{"compound": "zirconium titanium telluride (ZrTi3Te8)", "space_group": "R-3m", "system": "sheet, 1 monolayer", "method": "r²SCAN+D3(BJ)", "E_f [eV per atom]": -0.8}
{"compound": "chromium disilicide (CrSi2)", "space_group": "Fddd", "system": "neutral point defect Cr_Si, 36-site supercell, μ_Si at the Si-rich limit", "method": "DFT-LDA", "remark": "doubtful: it includes the strain energy of another functional's geometry", "formation enthalpy [eV]": 3.0}
{"compound": "GaAl3N2As2", "space_group": "P1", "method": "MACE-MPA-0 (machine-learned potential)", "remark": "doubtful: it relaxed to a cell whose proportions differ from the given one's by over 8%", "cell volume per atom [Å^3/atom]": 16}
{"compound": "trinickel boride (Ni3B)", "space_group": "Cmcm", "system": "(100) slab, film 5.4 angstroms in thickness", "method": "HSEsol", "workfunction [eV]": 5.0}